compound	symmetry	case	functional	result	experimental value
Bi₂S₂Te	C2/m, monoclinic	-0.75% [100] uniaxial strain	r2SCAN+D3(BJ)	longest S–neighbour distance in the first coordination sphere 2.749 Å; average Poisson strain 0.265 %	-
PdSb2	Pnnm	-	r2SCAN	a-axis lattice constant 5.357 Å; b-axis lattice constant 6.580 Å; c-axis lattice parameter 4.073 Å; density 8.094 g cm⁻³; average nearest-neighbor distance 2.662 Å	PdSb2 (pyrite, Pa-3): density = 8.625 g/cm³ (298 K)